DFT results

Compound; Space group; Case; Theory; E_ads(H) from RPBE [eV]
Li3Zr12O8N8; P2/m, #10; (001) facet, slab: large; RPBE; 0.50
ScTi2N3; I4/mmm, #139; (110) facet, slab: large; RPBE; 0.34
LaB2C2; P4/mbm; (001) surface, slab: large; RPBE; -0.42
Mo2SnB2; I-4m2, #119; (001) facet, slab: large; RPBE; 0.61